| Compound | System | Functional | Remark | Shift in adsorption energy vs. the clean surface (positive if weaker) [eV] |
|---|---|---|---|---|
| N2H4 on EtCp-precovered Ru(10-15) (1.8 EtCp/nm²) | 1.69 nm² cell | r2SCAN+rVV10//rev-vdW-DF2 | the same calculation in rev-vdW-DF2 missed its lab check on clean surfaces; the clean surface's cell may differ in width | 0.67 |
| SiH(CH3)3 on Mo(110) with 8.0 preadsorbed Cl atoms per nm² | 1.12 nm² cell | rev-vdW-DF2 | this method missed its lab check on clean surfaces; an adsorbed state may be short-lived; it may split as it lands | 0.06 |
| SiH3N(CH3)2 adsorbed at 4.8 CH3 nm⁻² precoverage on the Si-terminated tetragonal WSi2(112) surface | 1.24 nm² cell | optB88-vdW//rev-vdW-DF2 | the same calculation in rev-vdW-DF2 missed its lab check on clean surfaces; it binds differently on the clean surface | 0.90 |
| SiH3N(CH3)2/CoSi(100) adsorption system (Co/Si-terminated, 3.4 N(CH3)2/nm² preadsorbed) | 1.17 nm² cell | r2SCAN+rVV10//rev-vdW-DF2 | the same calculation in rev-vdW-DF2 missed its lab check on clean surfaces; the layer rearranges into a higher form than its reference, and a lower one may exist; it may split as it lands; an adsorbed state may be short-lived; the slab's lower magnetic state isn't used | 0.85 |
| NH3 adsorbed on Rh(111) precovered with 2.5 Me-amd per nm² | 1.57 nm² cell, Me-amd: N,N'-dimethylacetamidinate | RPBE//rev-vdW-DF2 | the same calculation in rev-vdW-DF2 missed its lab check on clean surfaces; the clean surface's cell may differ in width | 0.54 |
| N2H4 on the hfac-covered Ir(211) surface (1.6 hfac nm⁻²) | 1.82 nm² cell, hfac: hexafluoroacetylacetonate | RPBE//rev-vdW-DF2 | the same calculation in rev-vdW-DF2 missed its lab check on clean surfaces; the clean surface's cell may differ in width | -0.70 |
| SiH3SiH2 on EtCp-precovered (1.9 nm⁻²) Ni/Si-terminated NiSi(111) | 1.54 nm² cell | r2SCAN+rVV10//rev-vdW-DF2 | the same calculation in rev-vdW-DF2 missed its lab check on clean surfaces; the clean surface's cell may differ in width | 0.00 |